Simulation summary

amorphous SiO<sub>2</sub> surface bearing 4.1 OH groups per nm², reaction O-[C3H9Si]* + TaCl5 → O-TaCl4* + [C3H9Si]Cl at a full inhibitor layer of (dimethylamino)trimethylsilane (bound by SiMe3(NMe2) + H* → SiC3H9* + C2H7N; 2.8 per nm²), less one molecule per cell,, 1.45 nm² cell; r2SCAN+rVV10 (remark: one patch of a glass that a learned potential made; the slab has a lower form); Bader partial charge on the reacting O atom in the transition-state structure: -1.51 e; Bader partial charge on the reacting Si atom in the transition-state structure: 2.84 e; Bader partial charge on the reacting Ta atom in the transition-state structure: 2.70 e; Bader partial charge on the reacting Cl atom in the transition-state structure: -0.60 e
amorphous Al<sub>2</sub>O<sub>3</sub> surface bearing 7.2 OH groups per nm², reaction O-H* + GaMe3 → O-GaMe2* + CH4 (GaMe3 = trimethylgallium), 1.11 nm² cell; r2SCAN+rVV10 (remark: one patch of a glass that a learned potential made; the slab has a lower form); Bader partial charge on the reacting O atom in the transition-state structure: -1.58 e; Bader partial charge on the reacting H atom in the transition-state structure: 0.46 e; Bader partial charge on the reacting Ga atom in the transition-state structure: 1.48 e; Bader partial charge on the reacting C atom in the transition-state structure: -0.50 e
bare a-HfO<sub>2</sub> slab, ligand transfer O* + NbF5 → O-NbF4* + F*, which hands F to a top Hf atom (originally bonded to 5 O), 1.19 nm² cell; r2SCAN+rVV10 (remark: one patch of a glass that a learned potential made); net Bader charge on the reacting O atom at the saddle point: -1.21 e; net Bader charge on the reacting Hf atom at the saddle point: 2.76 e; net Bader charge on the reacting Nb atom at the saddle point: 3.03 e; net Bader charge on the reacting F atom at the saddle point: -0.76 e